HSE06 gives Ca₃Si₂O₆(OH)₂·2H₂O [Cc, monoclinic] a calculated band-gap energy of 6.6 eV.
HSE06 predicts that AgHg₂BS₄ [Pmn2₁, orthorhombic] has a minimum anti-site pair energy of 0.26 eV.
r²SCAN gives Sc₄BiSe₂ [Cmcm, orthorhombic] a density of 5.71 g/cm3, a decomposition energy (negative if stable) of 51 meV atom⁻¹, an atomization energy per atom of 4.63 eV atom⁻¹ and a DOS(EF) of 0.55 per eV per atom.
r2SCAN+rVV10 predicts that BaPd₂Al₃ [P6/mmm, hexagonal] has an enthalpy of formation of -0.6 eV atom⁻¹.